Computed values

1. bixbyite indium(III) oxide (Ia-3, no. 206), interstitial F atom (F_{i}), charge -1, atom: In with 6 O at 2.15 to 2.32 Å and 1 F at 2.23 Å, 2.2 Å from the defect: r²SCAN In Bader charge q (ground state) 1.98 e, defect-induced change in the Bader charge on indium 0.05 e